formula & case & method & remark & result \\
\hline
W(110) (clean surface) & HfI4 adsorbed on a full inhibitor layer of bis(dimethylamino)dimethylsilane (bound by SiMe2(NMe2)2 → SiC4H12N* + C2H6N*; 1.3 per nm²), less one molecule per cell,, supercell area of 1.48 nm² & transition-state theory on rev-vdW-DF2//r2SCAN+rVV10 & not checked against measurements; with estimated vibrations & molecular desorption activation energy from the local Arrhenius slope at 250 °C 3.92 eV; log10 of the first-order rate constant for molecular desorption in s⁻¹ at 150 °C -27.9; log10 of the first-order rate constant for molecular desorption in s⁻¹ at 250 °C -19.0; log10 of the first-order rate constant for molecular desorption in s⁻¹ at 350 °C -12.9 \\
amorphous SiO2 with 4.1 OH per nm² & HfI4 adsorbed on a full inhibitor layer of trimethoxy(propyl)silane (bound by Si(nPr)(OMe)3 + H* → SiC5H13O2* + CH4O; 2.8 per nm²), less one molecule per cell,, 1.45 nm² cell & transition-state theory on rev-vdW-DF2//r2SCAN+rVV10 & not checked against measurements; one patch of a glass that a learned potential made; the slab has a lower form; with estimated vibrations & molecular desorption activation energy from the local Arrhenius slope at 250 °C 1.15 eV; log10 of the first-order rate constant for molecular desorption in s⁻¹ at 150 °C 4.4; log10 of the first-order rate constant for molecular desorption in s⁻¹ at 250 °C 7.1; log10 of the first-order rate constant for molecular desorption in s⁻¹ at 350 °C 8.8 \\
Ru(0001) (clean surface) & MoCl5 adsorbed on a full inhibitor layer of acetic acid (bound by AcOH → C2H3O2* + ½ H2; 7.6 per nm²), supercell area of 1.57 nm² & transition-state theory on r2SCAN+rVV10 & not checked against measurements; each molecule is taken to wait as the bound ion; the adsorbed precursor is ionized, so this holds only at about one per cell; with estimated vibrations & molecular desorption activation energy from the local Arrhenius slope at 400 °C 1.52 eV; log10 of the frequency factor for molecular desorption in s⁻¹ at 400 °C 16.8; log10 of the first-order rate constant for molecular desorption in s⁻¹ at 250 °C 2.2; log10 of the first-order rate constant for molecular desorption in s⁻¹ at 400 °C 5.5; log10 of the first-order rate constant for molecular desorption in s⁻¹ at 550 °C 7.6 \\
a-Si$_{3}$N$_{4}$ with 4.3 NH$_{2}$/nm² and 4.3 NH/nm² & RuO4 adsorbed on a full inhibitor layer of butyltrihydroxysilane (bound by Si(nBu)(OH)3 + NH2* → SiC4H11O3* + NH3; 3.4 per nm²), supercell area of 1.16 nm² & transition-state theory on HSE06-D3(BJ)//r2SCAN+rVV10 & not checked against measurements; one patch of a glass that a learned potential made; the slab has a lower form; with estimated vibrations & molecular desorption activation energy from the local Arrhenius slope at 250 °C 0.29 eV; log10 of the first-order rate constant for molecular desorption in s⁻¹ at 150 °C 11.9; log10 of the first-order rate constant for molecular desorption in s⁻¹ at 250 °C 12.6; log10 of the first-order rate constant for molecular desorption in s⁻¹ at 350 °C 13.0 \\
Mo(110) (clean surface) & MoO2Cl2 adsorbed on a full inhibitor layer of aniline (bound by aniline → C6H6N* + ½ H2; 2.6 per nm²), less one molecule per cell,, supercell area of 1.54 nm² & transition-state theory on optB88-vdW//r2SCAN+rVV10 & not checked against measurements; with estimated vibrations & molecular desorption activation energy from the local Arrhenius slope at 400 °C 5.05 eV; log10 of the first-order rate constant for molecular desorption in s⁻¹ at 250 °C -30.5; log10 of the first-order rate constant for molecular desorption in s⁻¹ at 400 °C -19.6; log10 of the first-order rate constant for molecular desorption in s⁻¹ at 550 °C -12.8 \\
amorphous HfO$_{2}$ film surface with an areal OH density of 6.7/nm² & (cyclopentadienyl)tris(dimethylamido)hafnium adsorbed on a full inhibitor layer of trichloro(propyl)silane (bound by Si(nPr)Cl3 + H* → SiC3H7Cl2* + HCl; 2.5 per nm²), less one molecule per cell,, supercell area of 1.19 nm² & transition-state theory on r2SCAN+rVV10 & not checked against measurements; one patch of a glass that a learned potential made; with estimated vibrations & molecular desorption activation energy from the local Arrhenius slope at 250 °C 0.96 eV; log10 of the frequency factor for molecular desorption in s⁻¹ at 250 °C 19.1; log10 of the first-order rate constant for molecular desorption in s⁻¹ at 150 °C 7.6; log10 of the first-order rate constant for molecular desorption in s⁻¹ at 250 °C 9.8; log10 of the first-order rate constant for molecular desorption in s⁻¹ at 350 °C 11.3 \\
amorphous Al2O3 with 7.2 OH per nm² & HfCl4 adsorbed on a full inhibitor layer of butylphosphonic acid (bound by BuPO3H2 + OH* → PC4H10O3* + H2O; 5.4 per nm²), less one molecule per cell,, 1.11 nm² cell & transition-state theory on r2SCAN+rVV10 & not checked against measurements; it binds more strongly between the inhibitors; one patch of a glass that a learned potential made; rates may be too high at low temperature; the reference layer relaxed to a lower form; the slab has a lower form; with estimated vibrations & molecular desorption activation energy from the local Arrhenius slope at 250 °C 0.86 eV; log10 of the frequency factor for molecular desorption in s⁻¹ at 250 °C 17.6; log10 of the first-order rate constant for molecular desorption in s⁻¹ at 150 °C 7.2; log10 of the first-order rate constant for molecular desorption in s⁻¹ at 250 °C 9.2; log10 of the first-order rate constant for molecular desorption in s⁻¹ at 350 °C 10.6 \\
bare TiN(100) slab & benzotriazole adsorbed, supercell area of 1.16 nm² & transition-state theory on optB88-vdW//r2SCAN+rVV10 & not checked against measurements & molecular desorption activation energy from the local Arrhenius slope at 250 °C 1.47 eV; log10 of the first-order rate constant for molecular desorption in s⁻¹ at 150 °C 0.6; log10 of the first-order rate constant for molecular desorption in s⁻¹ at 250 °C 4.0; log10 of the first-order rate constant for molecular desorption in s⁻¹ at 350 °C 6.2; log10 of the first-order rate constant for molecular desorption in s⁻¹ at 450 °C 7.8 \\